Computed values

1. Ag$_2$MnCl$_6$ in No. 148: r²SCAN+U+rVV10 Ag 4d PDOS per atom integrated over occupied states 9.9, silver 4d band centre (filled states only, valence band top at zero) -1.63 eV, Mn 3d PDOS per atom integrated over occupied states 5.1, manganese 3d band centre (filled states only, valence band top at zero) -4.39 eV, Cl 3p PDOS per atom integrated over occupied states 5.4, chlorine 3p band centre (filled states only, valence band top at zero) -2.54 eV
2. YCuAl$_3$ in No. 107: r2SCAN meta-GGA Y 4d PDOS per atom integrated over occupied states 2.2, Y 4d-band center vs. E$_F$ (occupied states) -2.16 eV, Cu 3d PDOS per atom integrated over occupied states 9.7, Cu 3d-band center vs. E$_F$ (occupied states) -3.92 eV, Al 3p PDOS per atom integrated over occupied states 2.3, Al 3p-band center vs. E$_F$ (occupied states) -3.27 eV
3. BiO$_2$ in No. 15: r2SCAN meta-GGA Bi 6s PDOS per atom integrated over occupied states 1.4, bismuth 6s band centre (filled states only, valence band top at zero) -8.27 eV, Bi 6p PDOS per atom integrated over occupied states 1.2, bismuth 6p band centre (filled states only, valence band top at zero) -3.50 eV, O 2p PDOS per atom integrated over occupied states 5.0, oxygen 2p band centre (filled states only, valence band top at zero) -2.00 eV
4. BaInAl in No. 12: r2SCAN meta-GGA Al 3p PDOS per atom integrated over occupied states 2.5, Al 3p-band center vs. E$_F$ (occupied states) -2.38 eV
5. K3Cr(OH)6 in R-3c: r²SCAN+U H 1s PDOS per atom integrated over occupied states 0.3, hydrogen 1s band centre (filled states only, valence band top at zero) -5.88 eV
6. MnGa$_2$ in No. 123: r2SCAN meta-GGA Mn 3d PDOS per atom integrated over occupied states 5.9, Mn 3d-band center vs. E$_F$ (occupied states) -2.21 eV, Ga 4s PDOS per atom integrated over occupied states 1.1, Ga 4s-band center vs. E$_F$ (occupied states) -6.74 eV, Ga 4p PDOS per atom integrated over occupied states 2.1, Ga 4p-band center vs. E$_F$ (occupied states) -3.60 eV
7. AgScNpSe$_4$ in No. 74: r²SCAN+rVV10 Ag 4d PDOS per atom integrated over occupied states 9.8, silver 4d band centre (filled states only, valence band top at zero) -2.97 eV, Sc 3d PDOS per atom integrated over occupied states 1.6, Np 6d PDOS per atom integrated over occupied states 2.3, Np 5f PDOS per atom integrated over occupied states 4.0, neptunium 5f band centre (filled states only, valence band top at zero) -0.69 eV
8. BaAuGe in No. 198: r2SCAN meta-GGA Ba 5p PDOS per atom integrated over occupied states 6.0, Ba 5p-band center vs. E$_F$ (occupied states) -13.91 eV, Au 5d PDOS per atom integrated over occupied states 9.6, Au 5d-band center vs. E$_F$ (occupied states) -4.96 eV, Ge 4s PDOS per atom integrated over occupied states 1.7, Ge 4s-band center vs. E$_F$ (occupied states) -8.42 eV
9. C11H9Cl2N3O in P-1: r²SCAN+rVV10 C 2p PDOS per atom integrated over occupied states 2.7, carbon 2p band centre (filled states only, valence band top at zero) -4.72 eV, H 1s PDOS per atom integrated over occupied states 0.7, hydrogen 1s band centre (filled states only, valence band top at zero) -4.78 eV, O 2p PDOS per atom integrated over occupied states 4.5, oxygen 2p band centre (filled states only, valence band top at zero) -3.29 eV
10. Mo5Cr in Cmmm: r2SCAN meta-GGA Mo 4d PDOS per atom integrated over occupied states 5.2, Mo 4d-band center vs. E$_F$ (occupied states) -2.93 eV, Cr 3d PDOS per atom integrated over occupied states 5.0, Cr 3d-band center vs. E$_F$ (occupied states) -2.25 eV
11. C20H26N4O6S2 in P-1: r²SCAN+rVV10 N 2p PDOS per atom integrated over occupied states 3.3, nitrogen 2p band centre (filled states only, valence band top at zero) -5.31 eV, S 3p PDOS per atom integrated over occupied states 2.7, sulfur 3p band centre (filled states only, valence band top at zero) -4.56 eV
12. Ta$_4$Nb$_4$Pt in No. 139: r2SCAN meta-GGA Ta 5d PDOS per atom integrated over occupied states 3.9, Ta 5d-band center vs. E$_F$ (occupied states) -2.07 eV, Nb 4d PDOS per atom integrated over occupied states 4.3, Nb 4d-band center vs. E$_F$ (occupied states) -1.75 eV, Pt 5d PDOS per atom integrated over occupied states 8.8, Pt 5d-band center vs. E$_F$ (occupied states) -4.41 eV
13. ordered TiTe$_{1.5}$Se$_{0.5}$ in No. 6: r²SCAN+rVV10 Ti 3d PDOS per atom integrated over occupied states 2.8, Ti 3d-band center vs. E$_F$ (occupied states) -2.55 eV, Te 5s PDOS per atom integrated over occupied states 1.8, Te 5s-band center vs. E$_F$ (occupied states) -11.21 eV, Te 5p PDOS per atom integrated over occupied states 4.3, Te 5p-band center vs. E$_F$ (occupied states) -2.79 eV
14. Ti$_2$Pt$_2$SnGe in No. 6: r2SCAN meta-GGA Sn 5p PDOS per atom integrated over occupied states 3.1, tin 5p band centre (filled states only, valence band top at zero) -2.94 eV, Ge 4s PDOS per atom integrated over occupied states 1.5, germanium 4s band centre (filled states only, valence band top at zero) -8.74 eV, Ge 4p PDOS per atom integrated over occupied states 3.2, germanium 4p band centre (filled states only, valence band top at zero) -3.03 eV
15. FrPt(SO$_4$)$_2$ in No. 2: r2SCAN meta-GGA Pt 5d PDOS per atom integrated over occupied states 8.0, platinum 5d band centre (filled states only, valence band top at zero) -1.99 eV, S 3p PDOS per atom integrated over occupied states 1.3, sulfur 3p band centre (filled states only, valence band top at zero) -6.58 eV, O 2p PDOS per atom integrated over occupied states 4.8, oxygen 2p band centre (filled states only, valence band top at zero) -3.52 eV
16. MgBr$_2$ in No. 164: r²SCAN+rVV10 Br 4p PDOS per atom integrated over occupied states 5.7, bromine 4p band centre (filled states only, valence band top at zero) -1.53 eV